Compound	System	Functional	Zinc-67 nuclear quadrupole coupling constant (NQCC) [MHz]	net spin within the atom's Voronoi cell [electrons]
B4 zinc oxide	(Na_Zn–N_O) defect complex, charge +2, spin 1, about C1 symmetry, nucleus: Zn with 3 O at 1.93 Å and 1 N at 2.08 Å, 2.08 Å from the atom with the most spin	DD-PBE0 on HSE06 geometries	31.1	0.052